DFT results

* amorphous SiO2 with a surface OH density of 4.1 nm⁻², band of the O-H stretch of hydrogen-bonded OH bonded to Si (one mode per cell) at the reacting site after the step O-H* + O-HfCl3* → (O)2HfCl2* + HCl (earlier: HfCl4 binds at O-H and loses Cl as HCl), computational cell 1.5 nm² in area: r2SCAN+rVV10 (remark: such values missed their lab check in r2SCAN+rVV10; one small patch, and a learned potential made the glass; the product may have lower forms) harmonic normal-mode frequency 3565 1/cm, harmonic wavenumber after deuteration (H → D) 2600 1/cm
* (110)-oriented silicon with hydrogen surface termination outside the reaction site, band of the torsion of SiH bonded to Si (mixed with the bend of H bonded to two Si; one mode per cell) at the reacting site after the step SiH2CH3* → SiH* + CH4(g) (at two bonded surface atoms (Si-SiH2CH3 and Si-H)), computational cell 1.3 nm² in area: r2SCAN+rVV10 (remark: the product may have lower forms) harmonic normal-mode frequency 518 1/cm, harmonic wavenumber after deuteration (H → D) 382 1/cm